## MgZn5S6 (space group Cm), +2% uniaxial strain along [001]
PET-MAD-S 1.6+D3(BJ) (machine-learned potential) results
strain energy per atom: 1.818 meV/atom
uniaxial stress σ (positive in tension): 1.491 GPa

## monoclinic W2S3Se (space group Cm, monoclinic), +2% biaxial (100) strain at constant perpendicular cell length
r²SCAN results
remark: doubtful: it includes the strain energy of another functional's geometry
strain energy per atom: -4.030 meV/atom

## monoclinic zirconium tetrachloride (ZrCl4) (space group P2/c, monoclinic), +2.4% [100] uniaxial strain
LDA results
strain energy per atom: 0.785 meV/atom
uniaxial stress σ (positive in tension): 0.401 GPa

## RuFe (space group Cm), +1% biaxial strain in the (001) plane, other dimensions held
MACE-MPA-0 (machine-learned potential) results
strain energy per atom: 3.235 meV/atom
mean in-plane stress σ∥ (positive = tensile): 3.953 GPa

## Ruddlesden–Popper TiLaKO4, +0.8% (001) biaxial strain
SevenNet-0 (machine-learned potential) results
strain energy per atom: 0.842 meV/atom
mean in-plane stress σ∥ (positive = tensile): 1.146 GPa

## rhombohedral nickel subsulfide, +2.4% (11-20) biaxial strain
PET-MAD-S 1.6 (machine-learned potential) results
strain energy per atom: 9.338 meV/atom
mean in-plane stress σ∥ (positive = tensile): 4.454 GPa

## zinc blende mercury selenide, +0.75% (001) biaxial strain
r²SCAN+SOC results
strain energy per atom: 0.343 meV/atom
mean in-plane stress σ∥ (positive = tensile): 0.261 GPa

## monoclinic Y5LaO9 (space group Cm, monoclinic), +1.6% biaxial (001) strain at constant perpendicular cell length
PBE results
strain energy per atom: 6.648 meV/atom
mean in-plane stress σ∥ (positive = tensile): 4.617 GPa

## cubic barium zirconate (space group Pm-3m, cubic), uniaxial [110] strain of -2.4%, laterally clamped
vdW-DF-cx results
strain energy per atom: 7.867 meV/atom
uniaxial stress σ (positive in tension): -7.309 GPa

## rhombohedral AlBN2 (space group R3m, rhombohedral), +1% (0001) biaxial strain
TPSS results
strain energy per atom: 2.715 meV/atom
mean in-plane stress σ∥ (positive = tensile): 5.442 GPa

## monoclinic W2ZnCdO8 (space group P2, monoclinic), +1.6% (100) biaxial strain
PBEsol results
strain energy per atom: 3.562 meV/atom
mean in-plane stress σ∥ (positive = tensile): 3.198 GPa

## tetragonal Sn3C2Ge (space group I-4m2, tetragonal), uniaxial [110] strain of +2%, laterally clamped
PBE+D3(BJ) results
strain energy per atom: 3.208 meV/atom
uniaxial stress σ (positive in tension): 2.729 GPa

## 8H-zinc sulfide, +2.4% biaxial (0001) strain at constant perpendicular cell length
PET-OMat-S (machine-learned potential) results
strain energy per atom: 11.70 meV/atom
mean in-plane stress σ∥ (positive = tensile): 3.645 GPa

## h-BN (space group P63/mmc), -1.5% biaxial strain in the (0001) plane
rev-vdW-DF2 results
strain energy per atom: 14.07 meV/atom
mean in-plane stress σ∥ (positive = tensile): -17.29 GPa

## Cs2HfI6 (space group Fm-3m), +3% biaxial strain in the (110) plane
PET-OMAD-S (machine-learned potential) results
strain energy per atom: 4.728 meV/atom
mean in-plane stress σ∥ (positive = tensile): 0.536 GPa

## monoclinic tungsten trioxide (space group P21/c, monoclinic), +2.4% biaxial (100) strain at constant perpendicular cell length
PBEsol results
strain energy per atom: 8.320 meV/atom
mean in-plane stress σ∥ (positive = tensile): 5.251 GPa

## trigonal AlGa5Sb6 (space group P3m1, trigonal), -1.5% (11-20) biaxial strain
PBEsol results
strain energy per atom: 4.573 meV/atom
mean in-plane stress σ∥ (positive = tensile): -1.682 GPa

## monoclinic Mo2ZnCdO8 (space group P2, monoclinic), +0.8% (100) biaxial strain
PET-OMat-S (machine-learned potential) results
strain energy per atom: 0.857 meV/atom
mean in-plane stress σ∥ (positive = tensile): 1.377 GPa

## tetragonal SnPbSeTe (space group P4/mmm, tetragonal), +3.6% biaxial (001) strain at constant perpendicular cell length
WC results
strain energy per atom: 31.90 meV/atom
mean in-plane stress σ∥ (positive = tensile): 4.189 GPa

## orthorhombic Au2Na4SbAs (space group Amm2, orthorhombic), +0.75% (100) biaxial strain
PET-OMAD-S (machine-learned potential) results
strain energy per atom: 0.397 meV/atom
mean in-plane stress σ∥ (positive = tensile): 0.365 GPa

## orthorhombic NiCo3Si8 (space group Cmmm, orthorhombic), +2% (010) biaxial strain
PET-OMAD-S (machine-learned potential) results
strain energy per atom: 7.753 meV/atom
mean in-plane stress σ∥ (positive = tensile): 4.870 GPa

## In3GaSe2S2 (space group P3m1), +4.5% biaxial strain in the (0001) plane, other dimensions held
PBE+D3(BJ) results
strain energy per atom: 28.59 meV/atom
mean in-plane stress σ∥ (positive = tensile): 3.489 GPa

## Nb4VN5 (space group I4/mmm), +2% biaxial strain in the (100) plane
MACE-MPA-0 (machine-learned potential) results
strain energy per atom: 8.154 meV/atom
mean in-plane stress σ∥ (positive = tensile): 6.171 GPa

## SiO2 (space group P6222), +3% biaxial strain in the (0001) plane, other dimensions held
Tersoff (force field) results
strain energy per atom: 18.11 meV/atom
mean in-plane stress σ∥ (positive = tensile): 6.475 GPa